| crystal | space group | system | method | remark | result |
|---|---|---|---|---|---|
| Ni3Se (nickel selenide) | Cmcm, #63 | - | r²SCAN | doubtful: it relaxed to a cell whose proportions differ from the given one's by over 8% | formation energy 0.06 eV/atom |
| Cu2Te (cuprous telluride) | Cmcm, #63 | (010)-plane biaxial strain: -2% | HSE06+D3(BJ) | - | density of states within about 0.2 eV of the Fermi level 0.323 states/eV per atom |
| Cr3Cu intermetallic | Cmmm, #65 | - | r²SCAN | - | density of states within about 0.2 eV of the Fermi level 0.775 states/eV per atom; mean Fermi velocity 3.782 10⁵ m/s; shear modulus (Hill average) 94.36 GPa; Young's modulus (Hill average) 250.4 GPa; Poisson's ratio (Hill average) 0.327; longitudinal speed of sound in a polycrystal 6.766 km/s |
| RuNi3 intermetallic | Pm-3m, #221 | - | LDA (VWN) | doubtful | mean Fermi velocity 2.401 10⁵ m/s |
| SrSnHf2O6 | P4/mmm | - | SevenNet-0 (machine-learned potential) | - | shear modulus (Hill average) 83.58 GPa; Young's modulus (Hill average) 215.6 GPa; elastic constant C11 327.3 GPa; elastic constant C12 96.57 GPa; elastic constant C13 91.21 GPa; elastic constant C33 324.4 GPa |
| IrPtNi2Al4 intermetallic | R-3m, #166 | - | PET-OMat-S (machine-learned potential) | without LO-TO splitting | highest zone-center phonon 324 cm-1 |
| Pt7Cu intermetallic | Fm-3m, #225 | under biaxial strain of +3% in the (001) plane, other dimensions fixed | GGA-PBEsol | - | density of states within about 0.2 eV of the Fermi level 1.333 states/eV per atom; energy relative to the unstrained cell 41.37 meV/atom; mean in-plane stress, positive in tension 15.02 GPa |
| Cu2CdSiTe4 | Ama2, #40 | shear strain of +4.5% between the [100] and [010] directions | r²SCAN | - | hole mass (harmonic mean over directions) 0.209 m_e; energy relative to the unstrained cell 2.761 meV/atom; shear stress 0.696 GPa |